DFT results

Q: What does DFT (r2SCAN) give for Y3Mg3IrPtCu in P-6, #174?
A: The Cu 3d orbital occupancy per atom is 9.8 and the occupied Cu 3d band centre relative to EF is -3.27 eV.

Task: estimate the DFT (r2SCAN) result for BaSn2O3 in C2/c, #15.
Answer: Ba 5p orbital occupancy per atom 5.9, VBM-referenced center of mass of the occupied Ba 5p partial DOS -12.35 eV, Sn 5s orbital occupancy per atom 1.4, VBM-referenced center of mass of the occupied Sn 5s partial DOS -5.21 eV, Sn 5p orbital occupancy per atom 1.4 and VBM-referenced center of mass of the occupied Sn 5p partial DOS -3.28 eV

Q: What does r²SCAN+rVV10 give for AgAsSe3F6 in C2/m, #12?
A: The Se 4p orbital occupancy per atom is 3.7, the VBM-referenced center of mass of the occupied Se 4p partial DOS is -3.18 eV, the F 2p orbital occupancy per atom is 5.5 and the VBM-referenced center of mass of the occupied F 2p partial DOS is -5.08 eV.

Q: What does DFT (r2SCAN) give for SrPdGa in P63/mmc, #194?
A: The Pd 4d orbital occupancy per atom is 9.4, the occupied Pd 4d band centre relative to EF is -3.21 eV, the Ga 4s orbital occupancy per atom is 1.5, the occupied Ga 4s band centre relative to EF is -6.32 eV, the Ga 4p orbital occupancy per atom is 2.4 and the occupied Ga 4p band centre relative to EF is -2.16 eV.

Task: estimate the DFT (r2SCAN) result for AuSbO3 in C2/m.
Answer: O 2p orbital occupancy per atom 5.0 and occupied O 2p band centre relative to EF -5.10 eV

Q: What does DFT (r2SCAN) give for La3AsO3 in C2/m, #12?
A: The La 5d orbital occupancy per atom is 1.3, the VBM-referenced center of mass of the occupied La 5d partial DOS is -3.81 eV, the La 4f orbital occupancy per atom is 0.2, the VBM-referenced center of mass of the occupied La 4f partial DOS is -3.11 eV, the As 4s orbital occupancy per atom is 1.6 and the VBM-referenced center of mass of the occupied As 4s partial DOS is -9.47 eV.

Q: What does DFT (r2SCAN) give for KNa7Pb2O7 in P21/c, #14?
A: The O 2p orbital occupancy per atom is 5.2 and the VBM-referenced center of mass of the occupied O 2p partial DOS is -1.77 eV.

Task: estimate the DFT (r2SCAN) result for Lu3Ru2Cu in P4/mmm.
Answer: Lu 5d orbital occupancy per atom 2.2, occupied Lu 5d band centre relative to EF -2.19 eV, Lu 4f orbital occupancy per atom 14, occupied Lu 4f band centre relative to EF -4.17 eV, Ru 4d orbital occupancy per atom 7.5 and occupied Ru 4d band centre relative to EF -1.78 eV

Task: estimate the DFT (r2SCAN) result for TiRh5P in P4/mmm.
Answer: Ti 3d orbital occupancy per atom 2.7, occupied Ti 3d band centre relative to EF -2.28 eV, Rh 4d orbital occupancy per atom 8.2, occupied Rh 4d band centre relative to EF -2.78 eV, P 3p orbital occupancy per atom 3.4 and occupied P 3p band centre relative to EF -5.43 eV

Q: What does r²SCAN+U+rVV10 give for Rb2CuI2Cl2 in Cmce, #64?
A: The Cl 3p orbital occupancy per atom is 5.6 and the VBM-referenced center of mass of the occupied Cl 3p partial DOS is -2.33 eV.

Task: estimate the r²SCAN+rVV10 result for K2MgCdSb2 in P-4m2.
Answer: K 3p orbital occupancy per atom 6.0, VBM-referenced center of mass of the occupied K 3p partial DOS -14.75 eV, Cd 4d orbital occupancy per atom 10, VBM-referenced center of mass of the occupied Cd 4d partial DOS -8.84 eV, Sb 5s orbital occupancy per atom 1.8 and VBM-referenced center of mass of the occupied Sb 5s partial DOS -8.76 eV

Q: What does r²SCAN+rVV10 give for CsNaPtBi2 in Cmcm, #63?
A: The Cs 5p orbital occupancy per atom is 6.0, the VBM-referenced center of mass of the occupied Cs 5p partial DOS is -9.44 eV, the Pt 5d orbital occupancy per atom is 9.2, the VBM-referenced center of mass of the occupied Pt 5d partial DOS is -2.47 eV, the Bi 6s orbital occupancy per atom is 1.8 and the VBM-referenced center of mass of the occupied Bi 6s partial DOS is -10.76 eV.